{"formula": "SbP6Cl3", "sg": "P31m", "xc": "r2SCAN+rVV10", "formation energy [eV per atom]": -0.34}
{"formula": "AlPO4", "sg": "P6cc", "xc": "r2SCAN+rVV10", "density [g/cm³]": 1.68, "energy above competing phases [meV/atom]": 45, "cohesive energy [eV/atom]": 5.96, "experiment": "AlPO4 (trigonal, P3121): density = 2.56 g/cm³ (single crystal, 298 K)"}
{"formula": "NaAlS2", "sg": "Pna21", "xc": "r2SCAN+rVV10", "calculated band gap [eV]": 4.35}
{"formula": "potassium hexafluorotantalate (KTaF6)", "sg": "P2/c", "xc": "r2SCAN+rVV10", "formation energy [eV per atom]": -3.53}
{"formula": "scheelite-type rubidium perrhenate", "xc": "r2SCAN", "calculated band gap [eV]": 4.71}
{"formula": "PtOF2", "sg": "C2/m", "xc": "r2SCAN+D4", "remark": "the magnetic order is undecided", "net magnetic moment [μB per atom]": 0.00}
{"formula": "Pt5Cu4As", "sg": "P-1", "xc": "r2SCAN", "volume [Å³ per atom]": 14.1}
{"formula": "Fe2Si2O5(OH)4", "sg": "P1", "xc": "r2SCAN+U+rVV10", "formation energy [eV per atom]": -1.95}
{"formula": "beryllium molybdate (BeMoO4)", "sg": "P3121", "xc": "HSE06", "calculated least direct gap [eV]": 5.64}
{"formula": "NaMnGa2As", "sg": "P4/nmm", "xc": "PBE", "formation energy [eV per atom]": -0.21}
{"formula": "Cs3AsBr3Cl3", "sg": "R3c", "xc": "r2SCAN+rVV10", "calculated band gap [eV]": 3.65}
{"formula": "Mg3B4", "sg": "P6/mmm", "xc": "r2SCAN", "density [g/cm³]": 2.38, "energy above competing phases [meV/atom]": 31, "cohesive energy [eV/atom]": 4.40, "states at Fermi level [per eV per atom]": 0.19}
{"formula": "CaPt2Si2", "sg": "I4/mmm", "xc": "r2SCAN", "formation energy [eV per atom]": -0.96}
{"formula": "SrMnFeO4", "sg": "Cc", "xc": "r2SCAN", "calculated band gap [eV]": 0.36}
{"formula": "RbNbOF4", "sg": "C2", "xc": "r2SCAN", "density [g/cm³]": 3.94, "energy above competing phases [meV/atom]": 10, "cohesive energy [eV/atom]": 5.22}
{"formula": "Ba2YFe3O8", "sg": "P4/mmm", "xc": "r2SCAN", "net magnetic moment [μB per atom]": 0.00}